With r²SCAN, we obtain for Ca on Ga's site next to F on O's site in β-Ga2O3 (C2/m) (charge 0, on the O site with 3 Ga at 1.84 to 1.94 Å and the Ga site with 6 O at 1.94 to 2.07 Å, atom: O with 2 Ga at 1.79 to 1.80 Å and 1 Ca at 2.15 Å, 2.1 Å from the defect) a net Bader charge on O in the ground state of -1.33 e and a Δq_Bader(O) relative to the pristine bulk of -0.03 e.
Calculations on a surface O atom (bonded to Si, and to Ta of the adsorbate; 0.1 Å above the adsorbate-free surface's top heavy atom) beside the adsorbed product of the step O-Ta(NMe2)4* + H → O-Ta(NMe2)3(NMeCH2)* + H2 (earlier: Ta(NMe2)5 binds at O-H and loses NMe2 as HNMe2) on α-cristobalite SiO2(101) surface with 4.9 single silanol groups per nm² (surface coverage 0.61 nm⁻²) with r2SCAN on r2SCAN+rVV10 geometries (remark: the product may have lower forms) yield an O Bader charge (ground state) of -1.47 e and a Bader charge on core-ionised O, counting the hole's positive charge of -0.86 e.
Calculations on an O atom (bonded to 1 Si at 1.61 Å and 1 Ti at 1.89 Å with an angle of 99°; bonded to the added Ti; 3.3 Å into the amorphous SiO2 from the electrode's outer plane) at Ti on Si's site (2.5 Å into the amorphous SiO2 from the electrode's outer plane) in a stack of amorphous SiO2 between Mo(110) electrodes with 1.8 more O per nm² with r²SCAN (remark: one small model of the interface; the stack has a lower, rebuilt form; includes a wider rearrangement of the stack) yield an O Bader charge (ground state) of -1.47 e and a number of screening electrons drawn onto the core-hole atom in states within roughly 1 eV of the Fermi energy of -0.01.
With r2SCAN on r2SCAN+rVV10 geometries, we obtain for a surface O atom (bonded to H and 2 Zn; 0.2 Å above the adsorbate-free surface's top heavy atom; one of 2 alike) beside the adsorbed product of the step O-H* + AlMe2(OiPr) → O-AlMe(OiPr)* + CH4 on hydroxyl-covered wurtzite-type ZnO(0001) bearing 5.6 bridge-bonded OH groups per square nanometer (surface coverage 0.92 nm⁻²) (remark: the slab has an unscreened polarization field; the product may have lower forms) an O Bader charge (ground state) of -1.27 e, a Bader charge on core-ionised O, counting the hole's positive charge of -0.83 e and a peak-to-peak variation of the initial-state oxygen 1s shift among like atoms of 0.12 eV.